rhombohedral InGaZnO₄ (R3m) with Sc substituting for 11.1% of the Ga (1.4×10²¹ dopants per cm³), Ga and Zn on separate crystal planes, periodically arranged neutral dopants, cell fixed to the undoped r2SCAN one, spin-orbit interaction omitted
functional: HSE06 on r2SCAN geometries
remark: not checked against measurements
energy shift of the top of the valence band on doping, with the cores of the host atoms lined up: 0.005 eV
remaining spectral weight at the top of the valence band: 99 %
Sc-projected weight of the valence-band edge: 0.3 %
conduction-band shift ΔE_c relative to the undoped crystal, aligned at the host cores: 0.129 eV
Bloch spectral weight of the CB edge: 96 %
Sc contribution to the conduction band minimum: 0.9 %